[HSE06 with spin–orbit coupling] ordered HgGe0.5Si0.5As2 [I-4], p-type carriers: peak relaxation-time-normalized power factor at 300 K with S at least 100 μV K⁻¹ in absolute value = 4.6 ×10¹⁰ W/(m K² s), peak relaxation-time-normalized power factor at 600 K with S at least 100 μV K⁻¹ in absolute value = 23 ×10¹⁰ W/(m K² s)
[HSE06 with spin–orbit coupling] RbSrPO4 [Pnma], p-type carriers: maximum S²σ/τ at 900 K = 18 ×10¹⁰ W/(m K² s)
[HSE06 with spin–orbit coupling] Sr3P14 [P21/c], p-type carriers: maximum S²σ/τ at 300 K = 15 ×10¹⁰ W/(m K² s), maximum S²σ/τ at 600 K = 22 ×10¹⁰ W/(m K² s), maximum S²σ/τ at 900 K = 25 ×10¹⁰ W/(m K² s)
[r2SCAN with spin–orbit coupling] Bi6GeSe10 [R-3m], holes (remark: The undoped crystal's own electrons and holes change the coefficient by 10 μV/K or more up to 10¹⁸ per cm³ at 300 K, up to 10¹⁹ at 600 K and up to 10²⁰ at 900 K, and the second set's often at heavier doping and lower temperature too. Those values, of which some even have their sign reversed, hang on the gap, and on giving electrons and holes the same relaxation time. r2SCAN usually makes a gap too narrow. HSE06 gives these bands a gap of 0.18 eV): maximum S²σ/τ at 300 K = 14 ×10¹⁰ W/(m K² s)
[HSE06 with spin–orbit coupling] CaPtO3 [Cmcm], n-type conduction: maximum S²σ/τ at 300 K = 26 ×10¹⁰ W/(m K² s), maximum S²σ/τ at 600 K = 58 ×10¹⁰ W/(m K² s), maximum S²σ/τ at 900 K = 78 ×10¹⁰ W/(m K² s)
[r2SCAN with spin–orbit coupling] BiTeSe3 [P21/m], electrons (remark: The undoped crystal's own electrons and holes change the coefficient by 10 μV/K or more up to 10²¹ per cm³ at 300 K, up to 10²¹ at 600 K and up to 10²¹ at 900 K, and the second set's often at heavier doping and lower temperature too. Those values hang on the overlap, and on giving electrons and holes the same relaxation time. r2SCAN can close a real gap. HSE06 gives these bands no gap): maximum S²σ/τ at 300 K = 0.097 ×10¹⁰ W/(m K² s), maximum S²σ/τ at 600 K = 0.089 ×10¹⁰ W/(m K² s), maximum S²σ/τ at 900 K = 0.14 ×10¹⁰ W/(m K² s)
[r2SCAN with spin–orbit coupling] Mo3Te2Se2S2 [P3m1], electrons (remark: The undoped crystal's own electrons and holes change the coefficient by 10 μV/K or more up to 10²⁰ per cm³ at 300 K, up to 10²⁰ at 600 K and up to 10²⁰ at 900 K, and the second set's often at heavier doping and lower temperature too. Those values, of which some even have their sign reversed, hang on the overlap, and on giving electrons and holes the same relaxation time. r2SCAN can close a real gap. HSE06 gives these bands no gap): maximum S²σ/τ at 300 K = 1.5 ×10¹⁰ W/(m K² s), maximum S²σ/τ at 600 K = 3.0 ×10¹⁰ W/(m K² s), maximum S²σ/τ at 900 K = 3.8 ×10¹⁰ W/(m K² s)
[HSE06 with spin–orbit coupling] ε-Bi2O3 [Pccn], electrons: peak relaxation-time-normalized power factor at 600 K with S at least 100 μV K⁻¹ in absolute value = 13 ×10¹⁰ W/(m K² s)
[HSE06 with spin–orbit coupling] Sr2LaNbO6 [P21/c], p-type carriers (remark: The holes are so heavy that they may hop rather than move in bands, which the calculation assumes): maximum S²σ/τ at 600 K = 20 ×10¹⁰ W/(m K² s), maximum S²σ/τ at 900 K = 21 ×10¹⁰ W/(m K² s)
[r2SCAN with spin–orbit coupling] Ba3LaScS6 [R-3c], p-type carriers: maximum S²σ/τ at 300 K = 11 ×10¹⁰ W/(m K² s), maximum S²σ/τ at 600 K = 21 ×10¹⁰ W/(m K² s), maximum S²σ/τ at 900 K = 25 ×10¹⁰ W/(m K² s)
[HSE06 with spin–orbit coupling] β-GaSe [P63/mmc], n-type conduction: maximum S²σ/τ at 300 K = 24 ×10¹⁰ W/(m K² s)
[r2SCAN with spin–orbit coupling] anti-Ruddlesden–Popper Ca4Bi2O, p-type carriers (remark: The undoped crystal's own electrons and holes change the coefficient by 10 μV/K or more up to 10¹⁸ per cm³ at 900 K, and the second set's often at heavier doping and lower temperature too. Those values hang on the gap, and on giving electrons and holes the same relaxation time. r2SCAN usually makes a gap too narrow. HSE06 gives these bands a gap of 0.87 eV): maximum S²σ/τ at 900 K = 20 ×10¹⁰ W/(m K² s)